Simulation summary

At the r2SCAN+SOC level, K3Ag3Sb2 (R-3m, no. 166) shows a valence-band spin-splitting energy of 0.00 meV, a valence-band spin-splitting constant of 0.00 eV Å, a CB spin splitting of 0.00 meV and a spin-splitting strength α in the conduction band of 0.00 eV Å.